{"compound": "amorphous In-Ga-Zn oxide (In:Ga:Zn = 1:1:2)", "system": "O atom (bonded to 1 In, 1 Ga and 2 Zn; 3.92 Å from the defect) at an O vacancy (charge 0; the missing O was bonded to 1 In and 2 Zn; nearest metals Zn at 1.9 Å, Zn at 2.0 Å, Ga at 2.7 Å, In at 2.7 Å and Zn at 3.5 Å)", "method": "DFT-r2SCAN", "remark": "not checked against measurements; a learned potential made the glass; with the core hole its sign may differ", "initial-state ΔBE(O 1s) vs. the O mean in the defect-free film [eV]": 0.36, "initial-state O 1s core-level binding energy shift relative to the same atom in the defect-free structure [eV]": 0.12}
{"compound": "amorphous phase of In-Ga-Zn-O with 1:2:1 cation stoichiometry", "system": "O atom (bonded to 3 In and 1 Ga; 3.98 Å from the defect) at an O vacancy holding one H (charge +1; as H on metal; the missing O was bonded to 1 In and 2 Zn; nearest metals Zn at 1.9 Å, In at 1.9 Å, Zn at 1.9 Å, Ga at 3.5 Å and Ga at 3.7 Å)", "method": "DFT-r2SCAN", "remark": "not checked against measurements; a learned potential made the glass; includes a lasting rearrangement of the glass; without the cell's charged background, about 0.2 eV higher per unit of positive charge; with the core hole its sign may differ", "initial-state ΔBE(O 1s) vs. the O mean in the defect-free film [eV]": 0.39, "initial-state O 1s core-level binding energy shift relative to the same atom in the defect-free structure [eV]": 0.16}
{"compound": "amorphous In-Ga-Zn oxide (In:Ga:Zn = 1:3:6)", "system": "O atom (bonded to 1 In and 3 Zn; 2.81 Å from the defect) at an O vacancy with one H 3.6 Å away (charge -1; as H on metal; the missing O was bonded to 4 Zn; the metals nearest to the vacant site are Zn at 1.6 Å, In at 1.6 Å, Zn at 1.9 Å, Zn at 3.3 Å and Zn at 3.5 Å)", "method": "DFT-r2SCAN", "remark": "not checked against measurements; a learned potential made the glass; metals trap two of the electrons, and in HSE06 such forms are almost never as stable as charge +1; without the cell's charged background, about 0.2 eV higher per unit of positive charge; with the core hole its sign may differ", "initial-state ΔBE(O 1s) vs. the O mean in the defect-free film [eV]": -0.56, "initial-state O 1s core-level binding energy shift relative to the same atom in the defect-free structure [eV]": -0.07}
{"compound": "amorphous Ga-Zn-O with Ga:Zn = 1:5", "system": "O atom (bonded to 2 Ga and 2 Zn; to 2 Ga and 1 Zn without the defect; 3.68 Å from the defect) at an O vacancy holding one H (charge -1; as H on metal; the missing O was bonded to 1 Ga and 3 Zn; nearest metals Ga at 1.6 Å, Zn at 1.8 Å, Zn at 2.1 Å, Zn at 2.7 Å and Ga at 3.2 Å)", "method": "DFT-r2SCAN", "remark": "not checked against measurements; a learned potential made the glass; metals trap two of the electrons, and in HSE06 such forms are almost never as stable as charge +1; without the cell's charged background, about 0.2 eV higher per unit of positive charge; with the core hole its sign may differ", "initial-state ΔBE(O 1s) vs. the O mean in the defect-free film [eV]": 0.78, "initial-state O 1s core-level binding energy shift relative to the same atom in the defect-free structure [eV]": 0.15}
{"compound": "amorphous phase of In-Ga-Zn-O with 3:1:2 cation stoichiometry", "system": "O atom (bonded to 2 In and 1 Ga; 3.37 Å from the defect) at an O vacancy with one H 2.1 Å away (charge -1; as H on metal; the missing O was bonded to 3 In; the metals nearest to the vacant site are In at 1.8 Å, In at 2.1 Å, In at 2.5 Å, In at 3.7 Å and In at 3.7 Å)", "method": "DFT-r2SCAN", "remark": "not checked against measurements; a learned potential made the glass; the structure isn't a minimum in HSE06; it may ionize in a larger cell; metals trap two of the electrons, and in HSE06 such forms are almost never as stable as charge +1; without the cell's charged background, about 0.2 eV higher per unit of positive charge; with the core hole its sign may differ", "initial-state ΔBE(O 1s) vs. the O mean in the defect-free film [eV]": 0.21, "initial-state O 1s core-level binding energy shift relative to the same atom in the defect-free structure [eV]": 0.27}
{"compound": "amorphous phase of In-Ga-Zn-O with 3:2:1 cation stoichiometry", "system": "O atom (bonded to 3 In and 1 Ga; 3.22 Å from the defect) at interstitial H (charge +1; as a hydroxyl; nearest metals In at 2.6 Å, In at 2.7 Å, In at 2.7 Å, Ga at 2.8 Å and In at 3.0 Å)", "method": "DFT-r2SCAN", "remark": "not checked against measurements; a learned potential made the glass; without the cell's charged background, about 0.2 eV higher per unit of positive charge; with the core hole its sign may differ", "initial-state ΔBE(O 1s) vs. the O mean in the defect-free film [eV]": -0.05, "initial-state O 1s core-level binding energy shift relative to the same atom in the defect-free structure [eV]": 0.16}
{"compound": "amorphous Ga-Zn-O with Ga:Zn = 2:1", "system": "O atom (bonded to 2 Ga and 1 Zn; 2.53 Å from the defect) at interstitial H (charge +1; as a hydroxyl; nearest metals Ga at 2.3 Å, Ga at 2.4 Å, Ga at 2.6 Å, Zn at 2.6 Å and Zn at 3.0 Å)", "method": "DFT-r2SCAN", "remark": "not checked against measurements; a learned potential made the glass; without the cell's charged background, about 0.2 eV higher per unit of positive charge; with the core hole its sign may differ", "initial-state ΔBE(O 1s) vs. the O mean in the defect-free film [eV]": 0.17, "initial-state O 1s core-level binding energy shift relative to the same atom in the defect-free structure [eV]": 0.31}
{"compound": "amorphous-phase Ga₂O₃", "system": "O atom (bonded to 3 Ga; 2.99 Å from the defect) at an O vacancy holding two H (charge 0; as two H on metals; the missing O was bonded to 3 Ga; nearest metals Ga at 1.8 Å, Ga at 1.9 Å, Ga at 2.0 Å, Ga at 2.8 Å and Ga at 3.2 Å)", "method": "DFT-r2SCAN", "remark": "not checked against measurements; a learned potential made the glass; with the core hole its sign may differ", "initial-state ΔBE(O 1s) vs. the O mean in the defect-free film [eV]": -0.26, "initial-state O 1s core-level binding energy shift relative to the same atom in the defect-free structure [eV]": -0.03}
{"compound": "amorphous phase of In-Ga-Zn-O with 2:1:1 cation stoichiometry", "system": "O atom (bonded to 1 In, 1 Ga and 2 Zn; 3.04 Å from the defect) at an O vacancy (charge 0; the missing O was bonded to 3 In and 1 Zn; nearest metals In at 1.8 Å, Zn at 2.1 Å, In at 2.3 Å, In at 2.3 Å and Ga at 3.3 Å)", "method": "DFT-r2SCAN", "remark": "not checked against measurements; a learned potential made the glass; with the core hole its sign may differ", "initial-state ΔBE(O 1s) vs. the O mean in the defect-free film [eV]": 0.40, "initial-state O 1s core-level binding energy shift relative to the same atom in the defect-free structure [eV]": 0.23}
{"compound": "amorphous phase of In-Ga-Zn-O with 2:1:3 cation stoichiometry", "system": "O atom (bonded to 1 In and 3 Zn; 3.67 Å from the defect) at an O vacancy holding two H (charge 0; as two H on metals; the missing O was bonded to 4 In; nearest metals In at 2.2 Å, In at 2.3 Å, In at 2.4 Å, In at 2.8 Å and Zn at 3.0 Å)", "method": "DFT-r2SCAN", "remark": "not checked against measurements; a learned potential made the glass; with the core hole its sign may differ", "initial-state ΔBE(O 1s) vs. the O mean in the defect-free film [eV]": 0.41, "initial-state O 1s core-level binding energy shift relative to the same atom in the defect-free structure [eV]": 0.20}
{"compound": "amorphous Ga-Zn-O with Ga:Zn = 1:2", "system": "O atom (bonded to 2 Ga and 1 Zn; 3.78 Å from the defect) at interstitial H (charge +1; as a hydroxyl; nearest metals Zn at 2.3 Å, Zn at 2.4 Å, Ga at 2.5 Å, Zn at 2.8 Å and Zn at 3.0 Å)", "method": "DFT-r2SCAN", "remark": "not checked against measurements; a learned potential made the glass; without the cell's charged background, about 0.2 eV higher per unit of positive charge; with the core hole its sign may differ", "initial-state ΔBE(O 1s) vs. the O mean in the defect-free film [eV]": -0.14, "initial-state O 1s core-level binding energy shift relative to the same atom in the defect-free structure [eV]": -0.13}
{"compound": "amorphous phase of In-Ga-Zn-O with 2:1:2 cation stoichiometry", "system": "O atom (bonded to 1 In and 2 Ga; 3.67 Å from the defect) at interstitial H (charge -1; as a hydroxyl; nearest metals In at 2.6 Å, In at 2.7 Å, Ga at 2.7 Å, In at 2.8 Å and In at 3.0 Å)", "method": "DFT-r2SCAN", "remark": "not checked against measurements; a learned potential made the glass; it may ionize in a larger cell; metals trap two of the electrons, and in HSE06 such forms are almost never as stable as charge +1; includes a lasting rearrangement of the glass; without the cell's charged background, about 0.2 eV higher per unit of positive charge; with the core hole its sign may differ", "initial-state ΔBE(O 1s) vs. the O mean in the defect-free film [eV]": 0.16, "initial-state O 1s core-level binding energy shift relative to the same atom in the defect-free structure [eV]": -0.08}
{"compound": "amorphous In-Ga-O with In:Ga = 1:1", "system": "O atom (bonded to 1 In and 2 Ga; 2.64 Å from the defect) at an O vacancy with one H 2.6 Å away (charge -1; as H on metal; the missing O was bonded to 2 In and 1 Ga; the metals nearest to the vacant site are Ga at 1.6 Å, In at 1.9 Å, In at 2.0 Å, Ga at 3.6 Å and In at 3.7 Å)", "method": "DFT-r2SCAN", "remark": "not checked against measurements; a learned potential made the glass; metals trap two of the electrons, and in HSE06 such forms are almost never as stable as charge +1; without the cell's charged background, about 0.2 eV higher per unit of positive charge; with the core hole its sign may differ", "initial-state ΔBE(O 1s) vs. the O mean in the defect-free film [eV]": -0.29, "initial-state O 1s core-level binding energy shift relative to the same atom in the defect-free structure [eV]": -0.18}
{"compound": "amorphous In-Ga oxide (In:Ga = 1:5)", "system": "O atom (bonded to 1 In and 2 Ga; 2.38 Å from the defect) at an O vacancy holding one H (charge -1; as H on metal; the missing O was bonded to 1 In and 2 Ga; nearest metals Ga at 1.7 Å, In at 1.8 Å, Ga at 2.2 Å, Ga at 3.2 Å and Ga at 3.3 Å)", "method": "DFT-r2SCAN", "remark": "not checked against measurements; a learned potential made the glass; metals trap two of the electrons, and in HSE06 such forms are almost never as stable as charge +1; without the cell's charged background, about 0.2 eV higher per unit of positive charge; with the core hole its sign may differ", "initial-state ΔBE(O 1s) vs. the O mean in the defect-free film [eV]": 0.07, "initial-state O 1s core-level binding energy shift relative to the same atom in the defect-free structure [eV]": 0.30}
{"compound": "InGaZnO₄ quenched into the amorphous state at 3 K ps⁻¹", "system": "O atom (bonded to 1 In, 1 Ga and 1 Zn; to 1 In, 2 Ga and 1 Zn without the defect; 1.82 Å from the defect) at interstitial H (charge +1; as a hydroxyl; nearest metals Ga at 2.3 Å, Ga at 2.6 Å, In at 2.8 Å, Zn at 2.9 Å and In at 3.0 Å)", "method": "DFT-r2SCAN", "remark": "not checked against measurements; a learned potential made the glass; includes a lasting rearrangement of the glass; without the cell's charged background, about 0.2 eV higher per unit of positive charge; with the core hole its sign may differ", "initial-state ΔBE(O 1s) vs. the O mean in the defect-free film [eV]": -0.63, "initial-state O 1s core-level binding energy shift relative to the same atom in the defect-free structure [eV]": -0.75}
{"compound": "amorphous Ga-Zn oxide (Ga:Zn = 1:1)", "system": "O atom (bonded to 2 Ga and 1 Zn; 2.83 Å from the defect) at an O vacancy holding two H (charge +2; as one H on metal and a hydroxyl; the missing O was bonded to 2 Ga and 1 Zn; nearest metals Zn at 1.7 Å, Ga at 1.8 Å, Ga at 3.0 Å, Ga at 3.1 Å and Ga at 3.6 Å)", "method": "DFT-r2SCAN", "remark": "not checked against measurements; a learned potential made the glass; includes a lasting rearrangement of the glass; without the cell's charged background, about 0.2 eV higher per unit of positive charge; with the core hole its sign may differ", "initial-state ΔBE(O 1s) vs. the O mean in the defect-free film [eV]": -0.06, "initial-state O 1s core-level binding energy shift relative to the same atom in the defect-free structure [eV]": 0.08}
{"compound": "amorphous In-Ga oxide (In:Ga = 2:1)", "system": "O atom (bonded to 3 In and 1 Ga; 2.69 Å from the defect) at an O vacancy holding one H (charge -1; as H on metal; the missing O was bonded to 2 In and 1 Ga; nearest metals Ga at 1.8 Å, In at 2.0 Å, In at 2.4 Å, In at 3.4 Å and In at 3.5 Å)", "method": "DFT-r2SCAN", "remark": "not checked against measurements; a learned potential made the glass; it may ionize in a larger cell; metals trap two of the electrons, and in HSE06 such forms are almost never as stable as charge +1; includes a lasting rearrangement of the glass; without the cell's charged background, about 0.2 eV higher per unit of positive charge; with the core hole its sign may differ", "initial-state ΔBE(O 1s) vs. the O mean in the defect-free film [eV]": 0.11, "initial-state O 1s core-level binding energy shift relative to the same atom in the defect-free structure [eV]": 0.15}
{"compound": "amorphous phase of In-Ga-Zn-O with 1:4:1 cation stoichiometry", "system": "O atom (bonded to 1 In, 2 Ga and 1 Zn; 3.22 Å from the defect) at interstitial H (charge +1; as a hydroxyl; nearest metals Ga at 2.4 Å, In at 2.7 Å, Ga at 3.0 Å, Zn at 3.1 Å and Ga at 3.4 Å)", "method": "DFT-r2SCAN", "remark": "not checked against measurements; a learned potential made the glass; without the cell's charged background, about 0.2 eV higher per unit of positive charge; with the core hole its sign may differ", "initial-state ΔBE(O 1s) vs. the O mean in the defect-free film [eV]": 0.25, "initial-state O 1s core-level binding energy shift relative to the same atom in the defect-free structure [eV]": 0.15}
{"compound": "amorphous In-Ga oxide (In:Ga = 1:2)", "system": "O atom (bonded to 2 In and 2 Ga; 3.91 Å from the defect) at interstitial H (charge -1; as a hydroxyl; nearest metals Ga at 2.4 Å, Ga at 2.5 Å, Ga at 2.7 Å, Ga at 2.8 Å and In at 3.2 Å)", "method": "DFT-r2SCAN", "remark": "not checked against measurements; a learned potential made the glass; it may ionize in a larger cell; metals trap two of the electrons, and in HSE06 such forms are almost never as stable as charge +1; without the cell's charged background, about 0.2 eV higher per unit of positive charge; with the core hole its sign may differ", "initial-state ΔBE(O 1s) vs. the O mean in the defect-free film [eV]": 0.37, "initial-state O 1s core-level binding energy shift relative to the same atom in the defect-free structure [eV]": 0.01}
{"compound": "amorphous In-Zn-O with In:Zn = 1:2", "system": "O atom (bonded to 4 Zn; 2.55 Å from the defect) at an O vacancy (charge +2; the missing O was bonded to 1 In and 3 Zn; nearest metals Zn at 1.9 Å, Zn at 2.3 Å, In at 2.3 Å, Zn at 2.6 Å and Zn at 2.9 Å)", "method": "DFT-r2SCAN", "remark": "not checked against measurements; a learned potential made the glass; without the cell's charged background, about 0.2 eV higher per unit of positive charge; with the core hole its sign may differ", "initial-state ΔBE(O 1s) vs. the O mean in the defect-free film [eV]": -0.02, "initial-state O 1s core-level binding energy shift relative to the same atom in the defect-free structure [eV]": 0.14}
{"compound": "amorphous In-Ga-O with In:Ga = 3:1", "system": "O atom (neighbours Ga at 1.87 Å (which has 5 O), Ga at 1.92 Å (4 O), In at 2.33 Å (6 O), In at 2.45 Å (6 O); 1.84 Å from the defect) at an O vacancy (charge +2; the missing O was bonded to 3 In and 1 Ga; nearest metals In at 2.1 Å, Ga at 2.4 Å, In at 2.5 Å, In at 2.7 Å and Ga at 3.3 Å)", "method": "DFT-r2SCAN", "remark": "not checked against measurements; a learned potential made the glass; without the cell's charged background, about 0.2 eV higher per unit of positive charge; with the core hole its sign may differ", "initial-state ΔBE(O 1s) vs. the O mean in the defect-free film [eV]": 0.48, "initial-state O 1s core-level binding energy shift relative to the same atom in the defect-free structure [eV]": 0.76}
{"compound": "amorphous In-Zn-O with In:Zn = 2:1", "system": "O atom (bonded to 3 In and 1 Zn; 2.80 Å from the defect) at interstitial H (charge +1; as a hydroxyl; nearest metals Zn at 2.5 Å, In at 2.6 Å, In at 2.6 Å, Zn at 2.7 Å and In at 2.8 Å)", "method": "DFT-r2SCAN", "remark": "not checked against measurements; a learned potential made the glass; without the cell's charged background, about 0.2 eV higher per unit of positive charge; with the core hole its sign may differ", "initial-state ΔBE(O 1s) vs. the O mean in the defect-free film [eV]": 0.19, "initial-state O 1s core-level binding energy shift relative to the same atom in the defect-free structure [eV]": -0.02}
{"compound": "amorphous In-Ga-Zn oxide (In:Ga:Zn = 2:3:1)", "system": "O atom (bonded to 1 In and 2 Ga; 3.61 Å from the defect) at interstitial H (charge -1; as a hydroxyl; nearest metals Ga at 2.4 Å, Zn at 2.6 Å, In at 2.8 Å, Ga at 3.0 Å and Ga at 3.1 Å)", "method": "DFT-r2SCAN", "remark": "not checked against measurements; a learned potential made the glass; metals trap two of the electrons, and in HSE06 such forms are almost never as stable as charge +1; includes a lasting rearrangement of the glass; without the cell's charged background, about 0.2 eV higher per unit of positive charge; with the core hole its sign may differ", "initial-state ΔBE(O 1s) vs. the O mean in the defect-free film [eV]": 0.18, "initial-state O 1s core-level binding energy shift relative to the same atom in the defect-free structure [eV]": 0.04}
{"compound": "amorphous phase of In-Ga-Zn-O with 5:1:6 cation stoichiometry", "system": "O atom (bonded to 2 In and 2 Zn; 3.07 Å from the defect) at an O vacancy with one H 2.5 Å away (charge -1; as H on metal; the missing O was bonded to 2 In and 2 Zn; the metals nearest to the vacant site are In at 1.6 Å, In at 1.9 Å, In at 2.5 Å, Zn at 2.5 Å and Zn at 2.8 Å)", "method": "DFT-r2SCAN", "remark": "not checked against measurements; a learned potential made the glass; it may ionize in a larger cell; metals trap two of the electrons, and in HSE06 such forms are almost never as stable as charge +1; includes a lasting rearrangement of the glass; without the cell's charged background, about 0.2 eV higher per unit of positive charge; with the core hole its sign may differ", "initial-state ΔBE(O 1s) vs. the O mean in the defect-free film [eV]": 0.18, "initial-state O 1s core-level binding energy shift relative to the same atom in the defect-free structure [eV]": 0.11}
{"compound": "amorphous In-Zn-O with In:Zn = 5:1", "system": "O atom (bonded to 2 In and 2 Zn; 3.04 Å from the defect) at an O vacancy (charge +2; the missing O was bonded to 2 In and 1 Zn; nearest metals Zn at 2.1 Å, In at 2.5 Å, In at 2.5 Å, Zn at 2.6 Å and In at 3.4 Å)", "method": "DFT-r2SCAN", "remark": "not checked against measurements; a learned potential made the glass; without the cell's charged background, about 0.2 eV higher per unit of positive charge; with the core hole its sign may differ", "initial-state ΔBE(O 1s) vs. the O mean in the defect-free film [eV]": -0.09, "initial-state O 1s core-level binding energy shift relative to the same atom in the defect-free structure [eV]": 0.17}
{"compound": "amorphous phase of In-Ga-Zn-O with 5:1:3 cation stoichiometry", "system": "O atom (bonded to 1 In, 1 Ga and 2 Zn; 2.56 Å from the defect) at an O vacancy holding one H (charge -1; as H on metal; the missing O was bonded to 2 In and 2 Zn; nearest metals In at 1.6 Å, In at 2.0 Å, Zn at 2.1 Å, Zn at 3.2 Å and Zn at 3.5 Å)", "method": "DFT-r2SCAN", "remark": "not checked against measurements; a learned potential made the glass; metals trap two of the electrons, and in HSE06 such forms are almost never as stable as charge +1; without the cell's charged background, about 0.2 eV higher per unit of positive charge; with the core hole its sign may differ", "initial-state ΔBE(O 1s) vs. the O mean in the defect-free film [eV]": 0.22, "initial-state O 1s core-level binding energy shift relative to the same atom in the defect-free structure [eV]": 0.03}
{"compound": "amorphous In-Zn-O with In:Zn = 1:1", "system": "O atom (bonded to 2 In and 2 Zn; 3.27 Å from the defect) at an O vacancy holding one H (charge +1; as H on metal; the missing O was bonded to 1 In and 2 Zn; nearest metals Zn at 1.7 Å, Zn at 1.9 Å, In at 2.2 Å, Zn at 3.3 Å and Zn at 3.5 Å)", "method": "DFT-r2SCAN", "remark": "not checked against measurements; a learned potential made the glass; without the cell's charged background, about 0.2 eV higher per unit of positive charge; with the core hole its sign may differ", "initial-state ΔBE(O 1s) vs. the O mean in the defect-free film [eV]": 0.25, "initial-state O 1s core-level binding energy shift relative to the same atom in the defect-free structure [eV]": 0.12}
{"compound": "amorphous phase of In-Ga-Zn-O with 3:1:1 cation stoichiometry", "system": "O atom (bonded to 2 In and 1 Zn; 3.52 Å from the defect) at an O vacancy holding one H (charge -1; as H on metal; the missing O was bonded to 2 In and 2 Zn; nearest metals Zn at 1.8 Å, Zn at 1.9 Å, In at 2.1 Å, In at 2.6 Å and Zn at 3.7 Å)", "method": "DFT-r2SCAN", "remark": "not checked against measurements; a learned potential made the glass; it may ionize in a larger cell; metals trap two of the electrons, and in HSE06 such forms are almost never as stable as charge +1; without the cell's charged background, about 0.2 eV higher per unit of positive charge; with the core hole its sign may differ", "initial-state ΔBE(O 1s) vs. the O mean in the defect-free film [eV]": -0.26, "initial-state O 1s core-level binding energy shift relative to the same atom in the defect-free structure [eV]": -0.14}
{"compound": "amorphous phase of In-Ga-Zn-O with 4:1:1 cation stoichiometry", "system": "O atom (bonded to 2 In and 1 Zn; 3.80 Å from the defect) at an O vacancy holding two H (charge +2; as one H on metal and a hydroxyl; the missing O was bonded to 4 In; nearest metals In at 2.1 Å, In at 2.3 Å, In at 2.5 Å, In at 2.6 Å and Ga at 3.3 Å)", "method": "DFT-r2SCAN", "remark": "not checked against measurements; a learned potential made the glass; without the cell's charged background, about 0.2 eV higher per unit of positive charge; with the core hole its sign may differ", "initial-state ΔBE(O 1s) vs. the O mean in the defect-free film [eV]": 0.01, "initial-state O 1s core-level binding energy shift relative to the same atom in the defect-free structure [eV]": 0.34}